DFT results

According to r2SCAN, FeAs₂ (Pnnm) has a bulk modulus of 152 GPa.